When ZrO$_2$ in space group Pca2₁ (No. 29) (film orientation (001), biaxial strain 0%, domain state: single, tensor axes: 1 = long axis, 3 = P direction from the fluorite reference) is calculated with r²SCAN (remark: not checked against measurements), the elastic stiffness C$_{11}$ is 357 GPa, the elastic stiffness C$_{22}$ is 388 GPa, the elastic stiffness C$_{33}$ is 381 GPa, the elastic stiffness C$_{23}$ is 126 GPa, the elastic stiffness C$_{13}$ is 103 GPa and the elastic stiffness C$_{12}$ is 137 GPa. When wurtzite-phase AlN in which 12.5% of the cations are replaced by magnesium and 12.5% by hafnium, with the substituents filling neighboring basal cation layers one by one (Al$_{36}$Mg$_6$Hf$_6$N$_{48}$ periodic cell, no epitaxial constraint, relaxed lattice, free of domain walls) is calculated with PBEsol (remark: not checked against measurements), the elastic stiffness C$_{11}$ is 315 GPa, the elastic stiffness C$_{12}$ is 119 GPa, the elastic stiffness C$_{13}$ is 111 GPa, the elastic stiffness C$_{33}$ is 295 GPa and the elastic stiffness C$_{44}$ is 74 GPa. When wurtzite-structure Ga$_{0.75}$Sc$_{0.25}$N with 12.5% anion-site occupancy by oxygen and 4.17% charge-compensating metal-site vacancies (no applied stress, one SQS realization with cell contents Ga$_{34}$Sc$_{12}$N$_{42}$O$_6$, uniformly poled (one domain)) is calculated with r²SCAN+rVV10 (remark: not checked against measurements), the elastic stiffness C$_{11}$ is 273 GPa, the elastic stiffness C$_{12}$ is 133 GPa, the elastic stiffness C$_{13}$ is 106 GPa, the elastic stiffness C$_{33}$ is 239 GPa and the elastic stiffness C$_{44}$ is 76 GPa. When Ca/Si co-substituted wurtzite GaN with cation-site fractions of 16.7% Ca and 16.7% Si ((0001) thin film under +2% biaxial strain, one quasirandom Ga$_{32}$Ca$_8$Si$_8$N$_{48}$ supercell, monodomain state) is calculated with PBEsol (remark: not checked against measurements), the elastic stiffness C$_{11}$ is 235 GPa, the elastic stiffness C$_{12}$ is 93 GPa, the elastic stiffness C$_{13}$ is 90 GPa, the elastic stiffness C$_{33}$ is 247 GPa and the elastic stiffness C$_{44}$ is 78 GPa. We ran PBEsol on wurtzite GaN with Lu on 33.3% of the cation sites ((0001) film at 0% biaxial strain, one quasi-random Ga32Lu16N48 cell, single domain) (remark: not checked against measurements) and found that its elastic stiffness C$_{11}$ is 249 GPa, its elastic stiffness C$_{12}$ is 128 GPa, its elastic stiffness C$_{13}$ is 116 GPa, its elastic stiffness C$_{33}$ is 213 GPa and its elastic stiffness C$_{44}$ is 67 GPa. When P6_3mc GaN ((0001) film strained biaxially by +1%, no domain walls) is calculated with r²SCAN+rVV10 (remark: not checked against measurements), the elastic stiffness C$_{11}$ is 347 GPa, the elastic stiffness C$_{12}$ is 121 GPa, the elastic stiffness C$_{13}$ is 94 GPa, the elastic stiffness C$_{33}$ is 383 GPa and the elastic stiffness C$_{44}$ is 99 GPa. We ran LDA on titanium-doped Hf$_{0.5}$Zr$_{0.5}$O$_2$ in the polar Pca2_1 phase, Ti on 25% of cation sites (zero external stress, one Hf$_{12}$Zr$_{12}$Ti$_8$O$_{64}$ SQS supercell, one domain, index 1 for the long axis and 3 for the polar axis, pointing along P relative to fluorite) (remark: not checked against measurements) and found that its elastic stiffness C$_{11}$ is 349 GPa, its elastic stiffness C$_{22}$ is 390 GPa, its elastic stiffness C$_{33}$ is 376 GPa, its elastic stiffness C$_{23}$ is 125 GPa, its elastic stiffness C$_{13}$ is 98 GPa and its elastic stiffness C$_{12}$ is 134 GPa. We ran LDA on polar orthorhombic (Pca21) HfO$_2$ with Sr on 3.12% of the cation sites and compensating vacancies on 1.56% of the O sites ((111) film, +3% biaxial strain, Hf$_{31}$SrO$_{63}$ SQS cell, single domain, axis 1 = long axis, axis 3 ∥ P (fluorite reference)) (remark: not checked against measurements) and found that its elastic stiffness C$_{11}$ is 285 GPa, its elastic stiffness C$_{22}$ is 371 GPa, its elastic stiffness C$_{33}$ is 375 GPa, its elastic stiffness C$_{23}$ is 115 GPa, its elastic stiffness C$_{13}$ is 88 GPa and its elastic stiffness C$_{12}$ is 116 GPa. When cation-codoped polar orthorhombic ZrO$_2$ containing Ba (6.25% of cation sites) and W (6.25% of cation sites) (zero external stress, one Zr$_{28}$Ba$_2$W$_2$O$_{64}$ SQS supercell, one domain, index 1 for the long axis and 3 for the polar axis, pointing along P relative to fluorite) is calculated with HSE06 (remark: not checked against measurements; the polar phase is strongly distorted), the elastic stiffness C$_{11}$ is 189 GPa, the elastic stiffness C$_{22}$ is 297 GPa, the elastic stiffness C$_{33}$ is 328 GPa, the elastic stiffness C$_{23}$ is 115 GPa, the elastic stiffness C$_{13}$ is 58 GPa and the elastic stiffness C$_{12}$ is 76 GPa. When wurtzite Ga0.75Sc0.25N with Gd on 8.33% of the cation sites (stress-free, one quasi-random Ga32Sc12Gd4N48 cell, single domain) is calculated with r²SCAN (remark: not checked against measurements), the elastic stiffness C$_{11}$ is 265 GPa, the elastic stiffness C$_{12}$ is 137 GPa, the elastic stiffness C$_{13}$ is 116 GPa, the elastic stiffness C$_{33}$ is 228 GPa and the elastic stiffness C$_{44}$ is 73 GPa. When wurtzite AlN with Mg on 25% of the cation sites and Ti on 25% of the cation sites (stress-free, one quasi-random Al24Mg12Ti12N48 cell, single domain) is calculated with LDA (remark: not checked against measurements), the elastic stiffness C$_{11}$ is 297 GPa, the elastic stiffness C$_{12}$ is 144 GPa, the elastic stiffness C$_{13}$ is 132 GPa, the elastic stiffness C$_{33}$ is 187 GPa and the elastic stiffness C$_{44}$ is 93 GPa. We ran LDA on wurtzite-type AlN with boron on 16.7% of the cation sites, filling adjoining basal planes sequentially (Al$_{40}$B$_8$N$_{48}$ periodic cell, no epitaxial constraint, relaxed lattice, free of domain walls) (remark: not checked against measurements) and found that its elastic stiffness C$_{11}$ is 359 GPa, its elastic stiffness C$_{12}$ is 125 GPa, its elastic stiffness C$_{13}$ is 116 GPa, its elastic stiffness C$_{33}$ is 387 GPa and its elastic stiffness C$_{44}$ is 113 GPa. When wurtzite GaN containing 4.17 at.% gadolinium relative to total cations (no applied stress, one SQS realization with cell contents Ga$_{46}$Gd$_2$N$_{48}$, uniformly poled (one domain)) is calculated with r²SCAN+rVV10 (remark: not checked against measurements), the elastic stiffness C$_{11}$ is 340 GPa, the elastic stiffness C$_{12}$ is 135 GPa, the elastic stiffness C$_{13}$ is 104 GPa, the elastic stiffness C$_{33}$ is 369 GPa and the elastic stiffness C$_{44}$ is 89 GPa. We ran LDA on wurtzite GaN containing 33.3 at.% gadolinium relative to total cations ((0001) thin film under -3% biaxial strain, one quasirandom Ga$_{32}$Gd$_{16}$N$_{48}$ supercell, monodomain state) (remark: not checked against measurements) and found that its elastic stiffness C$_{11}$ is 221 GPa, its elastic stiffness C$_{12}$ is 125 GPa, its elastic stiffness C$_{13}$ is 127 GPa, its elastic stiffness C$_{33}$ is 276 GPa and its elastic stiffness C$_{44}$ is 36 GPa. When polar orthorhombic (Pca21) Hf$_{0.5}$Zr$_{0.5}$O$_2$ with Al on 6.25% of the cation sites and compensating vacancies on 1.56% of the O sites ((001) film, -3% biaxial strain, Hf$_{15}$Zr$_{15}$Al$_2$O$_{63}$ SQS cell, single domain, axis 1 = long axis, axis 3 ∥ P (fluorite reference)) is calculated with PBEsol (remark: not checked against measurements), the elastic stiffness C$_{11}$ is 428 GPa, the elastic stiffness C$_{22}$ is 399 GPa, the elastic stiffness C$_{33}$ is 430 GPa, the elastic stiffness C$_{23}$ is 162 GPa, the elastic stiffness C$_{13}$ is 135 GPa and the elastic stiffness C$_{12}$ is 207 GPa. When wurtzite-structure Al$_{0.75}$Sc$_{0.25}$N with 6.25% anion-site occupancy by oxygen and 2.08% charge-compensating metal-site vacancies ((0001) thin film under +3% biaxial strain, one quasirandom Al$_{35}$Sc$_{12}$N$_{45}$O$_3$ supercell, monodomain state) is calculated with r²SCAN+rVV10 (remark: not checked against measurements), the elastic stiffness C$_{11}$ is 286 GPa, the elastic stiffness C$_{12}$ is 118 GPa, the elastic stiffness C$_{13}$ is 116 GPa, the elastic stiffness C$_{33}$ is 176 GPa and the elastic stiffness C$_{44}$ is 118 GPa. We ran LDA on wurtzite AlN with Sr on 25% of the cation sites and Hf on 25% of the cation sites (stress-free, one quasi-random Al24Sr12Hf12N48 cell, single domain) (remark: not checked against measurements) and found that its elastic stiffness C$_{11}$ is 209 GPa, its elastic stiffness C$_{12}$ is 116 GPa, its elastic stiffness C$_{13}$ is 108 GPa, its elastic stiffness C$_{33}$ is 142 GPa and its elastic stiffness C$_{44}$ is 64 GPa. We ran r²SCAN+rVV10 on Mg/Ta co-substituted wurtzite GaN with cation-site fractions of 25% Mg and 12.5% Ta (no applied stress, one SQS realization with cell contents Ga$_{30}$Mg$_{12}$Ta$_6$N$_{48}$, uniformly poled (one domain)) (remark: not checked against measurements) and found that its elastic stiffness C$_{11}$ is 285 GPa, its elastic stiffness C$_{12}$ is 123 GPa, its elastic stiffness C$_{13}$ is 102 GPa, its elastic stiffness C$_{33}$ is 262 GPa and its elastic stiffness C$_{44}$ is 77 GPa. We ran r²SCAN+rVV10 on Zn/Hf co-substituted wurtzite AlN with cation-site fractions of 8.33% Zn and 8.33% Hf ((0001) thin film under -2% biaxial strain, one quasirandom Al$_{40}$Zn$_4$Hf$_4$N$_{48}$ supercell, monodomain state) (remark: not checked against measurements) and found that its elastic stiffness C$_{11}$ is 393 GPa, its elastic stiffness C$_{12}$ is 170 GPa, its elastic stiffness C$_{13}$ is 122 GPa, its elastic stiffness C$_{33}$ is 376 GPa and its elastic stiffness C$_{44}$ is 96 GPa. We ran r²SCAN+rVV10 on wurtzite GaN containing 41.7 at.% scandium relative to total cations ((0001) thin film under +1% biaxial strain, one quasirandom Ga$_{28}$Sc$_{20}$N$_{48}$ supercell, monodomain state) (remark: not checked against measurements) and found that its elastic stiffness C$_{11}$ is 268 GPa, its elastic stiffness C$_{12}$ is 139 GPa, its elastic stiffness C$_{13}$ is 126 GPa, its elastic stiffness C$_{33}$ is 175 GPa and its elastic stiffness C$_{44}$ is 83 GPa. We ran LDA on Hf$_{0.5}$Zr$_{0.5}$O$_2$ in the polar orthorhombic Pca2_1 structure with La replacing 12.5% and Si replacing 6.25% of the cations, charge-balanced by vacancies on 3.12% of the O sites (zero external stress, one Hf$_{13}$Zr$_{13}$La$_4$Si$_2$O$_{62}$ SQS supercell, one domain, index 1 for the long axis and 3 for the polar axis, pointing along P relative to fluorite) (remark: not checked against measurements) and found that its elastic stiffness C$_{11}$ is 288 GPa, its elastic stiffness C$_{22}$ is 303 GPa, its elastic stiffness C$_{33}$ is 312 GPa, its elastic stiffness C$_{23}$ is 106 GPa, its elastic stiffness C$_{13}$ is 101 GPa and its elastic stiffness C$_{12}$ is 120 GPa. We ran r²SCAN on polar orthorhombic (Pca21) ZrO$_2$ with Y on 6.25% of the cation sites and compensating vacancies on 1.56% of the O sites ((111) film, -1% biaxial strain, Zr$_{30}$Y$_2$O$_{63}$ SQS cell, single domain, axis 1 = long axis, axis 3 ∥ P (fluorite reference)) (remark: not checked against measurements) and found that its elastic stiffness C$_{11}$ is 363 GPa, its elastic stiffness C$_{22}$ is 382 GPa, its elastic stiffness C$_{33}$ is 379 GPa, its elastic stiffness C$_{23}$ is 131 GPa, its elastic stiffness C$_{13}$ is 118 GPa and its elastic stiffness C$_{12}$ is 150 GPa. We ran PBEsol on wurtzite GaN containing 33.3 at.% yttrium relative to total cations ((0001) thin film under -2% biaxial strain, one quasirandom Ga$_{32}$Y$_{16}$N$_{48}$ supercell, monodomain state) (remark: not checked against measurements) and found that its elastic stiffness C$_{11}$ is 228 GPa, its elastic stiffness C$_{12}$ is 127 GPa, its elastic stiffness C$_{13}$ is 120 GPa, its elastic stiffness C$_{33}$ is 232 GPa and its elastic stiffness C$_{44}$ is 46 GPa. We ran r²SCAN+rVV10 on wurtzite GaN with Be on 8.33% of the cation sites and Sn on 8.33% of the cation sites (stress-free, one quasi-random Ga40Be4Sn4N48 cell, single domain) (remark: not checked against measurements) and found that its elastic stiffness C$_{11}$ is 350 GPa, its elastic stiffness C$_{12}$ is 130 GPa, its elastic stiffness C$_{13}$ is 97 GPa, its elastic stiffness C$_{33}$ is 380 GPa and its elastic stiffness C$_{44}$ is 93 GPa.